First-principles data

Formula & Symmetry & Functional & Rigidity modulus [GPa] & Modulus of elasticity [GPa] \\
\hline
monoclinic Cs2Cu2TiGeO6 & P21/m & r2SCAN & 15 & 39 \\
RbSc6N3S4 & P-3m1 & r2SCAN & 75 & 184 \\